DFT results

When undoped AgInTe2 (chalcopyrite, I-42d) is measured, the band gap is 0.96 eV. hybrid DFT (HSE06) predicts that Mo substituting for Ag in AgInTe2 (I-42d) (1 in 8) has a calculated widest gap near the Fermi level of 0.410 eV and a calculated gap between filled and empty levels of 0.000 eV.